hybrid DFT (HSE06) run on EuH2 (0 0 1) (Pnma), 10.4 Å thick film finished: electron affinity (EA) = 1.3 eV
HSEsol run on Sr2PtNiO6 (R-3), (11-20) surface, 11.1 Å film finished: electron affinity (EA) = 5.7 eV
DFT (LDA) run on CsMgTlCl6 (11-20) (P312), 9.9 Å thick film finished: electron affinity (EA) = 5.2 eV
hybrid DFT (HSE06) run on KNaGe2As2, (11-20) surface slab, thickness ≈ 8 Å, Li substituted for the outermost Na (remark: doubtful: the cells may differ in a second way, such as a distortion that only some of them made, so their differences needn't come from the stated change) finished: electron affinity (EA) = 2.1 eV